Simulation summary

Q: What does DFT (r2SCAN) give for monoclinic AlBeH$_{5}$ (P2$_{1}$)?
A: The energy of formation is -0.07 eV/atom.